Within PBEsol, the (010) surface of In2AlBSb4 (Cm) (10.7 Å film) is found to have a surface energy of 0.4 J/m2.

MgHgZn2Te4 (I-4) was studied in HSE06, where its shear modulus (Hill average) equals 18.55 GPa, its Young's modulus (Hill average) equals 48.63 GPa, its elastic constant C11 equals 59.24 GPa, its elastic constant C12 equals 35.30 GPa, its elastic constant C13 equals 34.81 GPa and its elastic constant C33 equals 57.36 GPa.

the Ca4RhAu3(10-10) surface (R-3m) (7.2 Å thick layer) was studied in HSE06 (remark: doubtful: it includes the strain energy of another functional's geometry), where its surface energy equals 0.7 J/m2.

YRhZn4 (F-43m) was studied in PBEsol, where its lattice constant a equals 7.134 Å, its density equals 8.293 g/cm³, its mean distance to the nearest neighbour equals 2.650 Å and its mean distance from Zn to its 6 nearest neighbours equals 2.522 Å.

Within PET-MAD-S 1.6 (machine-learned potential), Ag substituting for Pd (site 1 of 3) in La2Pd4Ge3Si (P-4m2) (1 in 16) is found to have a substitution energy of 1.1 eV.

Within PBEsol, a neutral Ag vacancy in AgAu3Sn (C2/c) (30-atom cell, from the pure elements) is found to have a formation energy of 0.4 eV.

Co2PtNi8 (C2/m) was studied in HISS, where its density of states within about 0.4 eV of the Fermi level equals 0.272 states/eV per atom.

Within HISS+SOC, a (110) film of Zr4NbPd3 (about 7 Å thick, with Pt for the outermost Pd) is found to have a work function of 4.1 eV.

A Pb-for-Bi substitution in Sr3Pd4Bi2Sb2 (P-3m1) (1-in-8 replacement) was studied in r2SCAN-L (remark: doubtful: it includes the strain energy of another functional's geometry), where its substitution energy equals -0.1 eV.

RbMnVBr6 (P312) was studied in r2SCAN, where its volume equals 34 Å³/atom.

Within HSE06, Pt2IBr2Cl3 (Cc) is found to have a calculated band gap of 1.7 eV.

Within r2SCAN, Li substituting for Zn in SrAu3Zn2 (P6/mmm) (8.33% Li) is found to have a lattice constant a of 5.833 Å, a lattice constant c of 4.085 Å, a mean distance from the doped site to its 6 nearest neighbours of 2.644 Å and a change in volume per atom of -0.150 %.